Calculated properties

3C-carborundum, barium-for-silicon substitution by DD-RSH-CAM => distance from the Ba atom to its nearest neighbour, C (charge -1) 2.32 Å, displacement of the Ba atom from the lattice site (charge -1) 0.23 Å